DFT results

When a (110) slab of face-centered cubic Ti (5.7 Å thick film) is calculated with PET-OMat-S (machine-learned potential), the surface energy is 1.77 J/m². In experiments on Ti (P63/mmc), the mean surface energy is 1.7 J/m².